At the r²SCAN+D3(BJ) level, InGaN2 in No. 26 (remark: doubtful: it includes the strain energy of another functional's geometry) shows a formation energy of -0.39 eV/atom. At the SevenNet-l3i5 (machine-learned potential) level, Cd4HgZnTe6 in No. 156 shows a volume of 35.4 Å³/atom. At the HISS level, Sc3SbSe2Te4 in No. 160 shows a calculated smallest direct gap of 1.429 eV. According to r²SCAN+SOC, LaScCu2 in P4/mmm has a formation energy of -0.19 eV/atom. At the DFT-PBEsol level, MgHgO2 in No. 59 shows a formation energy of -1.46 eV/atom. According to DFT-HSE06, BaRu2Sb2 in I4/mmm has a volume of 23.9 Å³/atom. At the DFT-r2SCAN level, YScV2O8 in I-4 (+0.75% biaxial strain in the (001) plane) shows a lowest optical phonon at the zone centre (negative if imaginary) of 162.4 cm⁻¹, a mean electronic relative permittivity of 5.058, a long-wavelength refractive index (mean over directions) of 2.249 and a birefringence (extraordinary less ordinary index) of -0.127. According to DFT-PBEsol, BeInAlSe4 in I-4 (remark: without LO-TO splitting) has a highest zone-center phonon of 507 cm-1.